{"compound": "SrCu2O3", "space_group": "Cmmm", "method": "r2SCAN+U", "net spin moment [μ_B/atom]": 0.00}
{"compound": "rhombohedral Co3Sn3Ge3IrTe6 (10-11) surface", "space_group": "R-3, No. 148", "system": "no spin", "method": "r²SCAN", "specific surface energy [J/m²]": 0.70}
{"compound": "orthorhombic GeAsSe", "space_group": "Pnna, No. 52", "method": "phonons at Γ and the response to a field (r2SCAN+rVV10)", "AMSET input static dielectric constant ε0": 10.8, "effective polar optical phonon energy ħω_po [meV]": 16}
{"compound": "Ni2O3", "space_group": "R-3", "method": "r2SCAN+U", "mass density [g/cm3]": 6.04, "energy relative to competing phases [meV per atom]": 41, "measured": "Ni2O3 (phase not stated): density 4.83 g/cm³"}